DFT results

crystal; space group; method; remark; effective mass of electrons [m0]
In2ZrCl6; P-31m, No. 162; r²SCAN+rVV10; doubtful; 1.94